Simulation summary

- Os in P6_3/mmc, germanium on an osmium site at an I2-type (0001) stacking fault: r2SCAN net atomic charge of Ge from Bader analysis, site nearest the fault plane 0.33 e, nearest-neighbor distance of Ge on the site nearest the fault plane 2.737 Å, germanium Bader net charge away from the fault (bulk-like site) 0.39 e, distance between Ge and its closest neighboring atom, far from the fault 2.695 Å, relaxation volume at a bulk-like site far from the fault plane 0.7 Å3
- Ga2O3 in the amorphous phase, H atom (of a hydroxyl; nearest O at 0.978 and 1.86 Å; its O has Ga at 1.92 Å (which has 3 O), Ga at 1.96 Å (5 O)) at interstitial H (charge -1; as a hydroxyl; nearest metals Ga at 2.5 Å, Ga at 2.5 Å, Ga at 2.8 Å, Ga at 2.9 Å and Ga at 3.1 Å): LAK on r2SCAN geometries (remark: such values missed their lab check, which had only other elements; a learned potential made the glass; metals trap two of the electrons) C_Q (e²qQ/h) of ²H 0.250 MHz, EFG asymmetry parameter η 0.05
- Al0.25Ga0.75N/Si3N4 heterostructure formed on the polar surfaces of Al0.25Ga0.75N, N atom (bonded to 2 Si at 1.66 to 1.71 Å with an angle of 151°; 2.8 Å from the defect's centre; 1.4 Å into the amorphous Si3N4 from the interface at the N face (000-1) of Al0.25Ga0.75N) at an N dangling bond (backed by two Ga and one Al) (charge -1; 0.7 Å into the Al0.25Ga0.75N from the interface at the N face (000-1) of Al0.25Ga0.75N) in a stack: r2SCAN ΔSCF on HSE06 geometries (remark: atoms' shifts narrowly missed their lab check; one small model of the interface; the defect has rebonded away from its first site) N 1s chemical shift relative to the same atom in the absence of the defect -0.71 eV
- pyridine adsorbed on AlN(10-10), with one NH2 on each top Al and one H on each top N, coverage 1.08 per nm², intact: ωB97M-V//r2SCAN+rVV10 (remark: not checked against measurements) ΔE_ads (negative means binding) -0.49 eV